crystal, space group, system, expt., functional, remark, result
InS, "Pnnm, #58", -, electron mass 0.4 m_e (orthorhombic), DFT-HSE06, -, electron band mass 0.45 mₑ
H4ZnO2F2, "C2/m, #12", -, -, PBE0-1/3, -, calculated minimum direct energy gap 8.613 eV
VOCl, -, two-dimensional (2D) nanosheet, -, HSEsol, doubtful: this k-mesh is coarse for a metal, E_vac − E_CBM 4.9 eV
MgCdZn2O4, I-42m, -, -, DFT-PBEsol, -, mean atomic volume 13 Å³ per atom
In2PdBr4Cl2, "I4/mmm, #139", [001] axis strained uniaxially by -1%, -, DFT-HSE06, -, calculated minimum direct energy gap 1.025 eV
PtNi2Cu2Al5, P4mm, -, -, vdW-DF-cx, -, density of states within about 0.2 eV of the Fermi energy 0.313 states/eV per atom
Pt4Hf2Mg2SbAs3, "C2, #5", biaxially strained by -0.8% in the (001) plane, -, DFT-r2SCAN, -, total energy per atom referenced to zero strain 1.572 meV/atom; average in-plane stress (σxx + σyy)/2 (tensile > 0) -1.621 GPa
CrRu2Rh6, C2/m, +1.2% biaxial strain in the (001) plane, -, PBEsol+DMFT, -, largest persistent d-electron local moment in the paramagnet 0.500 μB; largest instantaneous d-shell moment m_inst 2.181 μB; m*/m_band 1.256
Sn2In4AgLiSr2, "Amm2, #38", -, -, DFT-HSE06, -, density of states within about 0.2 eV of the Fermi energy 0.152 states/eV per atom
Zn2GeSiAs4, "P1, #1", -, -, DFT-r2SCAN, -, mean atomic volume 22 Å³ per atom
SnTe, -, sheet, -, HSE06@PBE, -, calculated electronic band gap 0.8 eV
Li3AsO4, P-43n, "+3% biaxial strain in the (001) plane, other dimensions held", -, DFT-HSE06, -, calculated minimum direct energy gap 5.817 eV; median of the optical transition energies 12.36 eV; total energy per atom referenced to zero strain 7.782 meV/atom; average in-plane stress (σxx + σyy)/2 (tensile > 0) 4.183 GPa